With r2SCAN, we obtain for an Al–Zn defect pair (Al_Ga–Zn_Ga) in gallium nitride (charge -1, atom: Al with 4 N at 1.85 to 1.91 Å, part of the defect) a Bader charge of Al (ground state) of 2.41 e.
With r2SCAN, we obtain for a Hf–O defect pair (Hf_Al–O_N) in aluminum nitride (charge 0, atom: Al with 1 O at 1.79 Å and 3 N at 1.86 to 1.89 Å, 1.8 Å from the defect) a Bader charge of Al (ground state) of 2.40 e and a change in the Bader charge of Al (from the perfect crystal) of 0.00 e.
With r²SCAN on r²SCAN+rVV10 geometries, we obtain for an Al atom (in C4H10AlO4; bonded to O and C, and to 3 O of the surface) of the adsorbed product of the step O-AlMe(OiPr)* + O3 → O-AlMe(OCMe2-OOOH)* (earlier: AlMe2(OiPr) monomer binds at O-H and loses Me as CH4) on hydroxylated α-Al2O3(0001), with 15.3 bridging OH per nm² (coverage 0.73 per nm²) (remark: the product may have lower forms) a Bader charge of Al (ground state) of 2.44 e, a Bader charge of Al (with the core hole, counting its charge) of 2.75 e and an adsorbate's gain of Bader electrons with the core hole (which overstates the charge transfer) of 0.29.
With r²SCAN on r²SCAN+rVV10 geometries, we obtain for a surface Al atom (bonded to 9 Al, and to C of the adsorbate; 0.1 Å above the adsorbate-free surface's top heavy atom) beside reacted hexafluorobutadiene (split into 2 × F (on Al) and C4F4 (on Al)) on pristine Al(111) (adsorbed at an areal density of 0.91/nm²) (remark: other products may be lower) a Bader charge of Al (ground state) of 0.79 e and a Bader charge of Al (with the core hole, counting its charge) of -0.38 e.